Calculated properties

Formula & System & Functional & Remark & Mo-O bond length in the transition state (breaking bond) [Å] & Magnitude of the TS imaginary frequency with the slab atoms held fixed [cm-1] & Transition-state net Bader charge of the adsorbate [e] & Zero-point vibrational energy correction to the forward reaction barrier [eV] \\
\hline
the reaction Mo(CO)2* → Mo(CO)* + CO* on Mo(110) precovered with 10.7 N per nm² & 1.12 nm² cell & rev-vdW-DF2 & the layer has a lower arrangement that the search missed; the barrier may be too high, as the path starts above the reactants' lowest state; the surface itself rearranges; the layer rearranges into a higher form than its reference, and a lower one may exist & 3.06 & 57 & 0.93 & -0.02 \\